Calculated properties

Q: What does HSE06 hybrid DFT give for Al<sub>7</sub>P<sub>4</sub>Sb<sub>3</sub> (space group R3)?
A: The calculated max. energy gap near E<sub>F</sub> is 1.886 eV and the calculated highest occupied to lowest unoccupied eigenvalue gap is 1.886 eV.

Task: estimate the TASK result for sulfur replacing nitrogen (next to 1 B) in GaB<sub>3</sub>N<sub>3</sub>P (space group P3m1) (3.7% S substitution).
Answer: calculated max. energy gap near E<sub>F</sub> 1.020 eV and calculated highest occupied to lowest unoccupied eigenvalue gap 0.000 eV

Q: What does SCAN0 give for rhodium replacing magnesium (3-fold site) in hexagonal Mg<sub>3</sub>BN<sub>3</sub> (1/24 substitution) (remark: doubtful: the k-mesh, or the interpolation on it, may be too coarse)?
A: The calculated max. energy gap near E<sub>F</sub> is 1.517 eV, the net spin magnetisation per cell is 0.500 μ_B and the maximum local spin moment is 0.432 μ_B.

Task: estimate the optB88-vdW result for lead replacing gallium in In<sub>2</sub>GaSe<sub>3</sub> (space group C2/m) (1/6 substitution).
Answer: calculated max. energy gap near E<sub>F</sub> 0.428 eV and calculated highest occupied to lowest unoccupied eigenvalue gap 0.000 eV